First-principles data

compound, space group, theory, vibrational contribution to the free energy at 50 K [meV/atom], vibrational contribution to the free energy at 100 K [meV/atom], vibrational contribution to the free energy at 200 K [meV/atom], vibrational contribution to the free energy at 298 K [meV/atom], vibrational contribution to the free energy at 600 K [meV/atom], vibrational contribution to the free energy at 1000 K [meV/atom]
OsCa3LiO6, "R-3c, No. 167", DFT (r2SCAN), 60, 58, 49, 32, -59, -236